compound, symmetry, functional, volume [Å³ per atom]
Cs3Ca3H2Cl7, "P4/mmm, No. 123", r2SCAN+rVV10, 28.1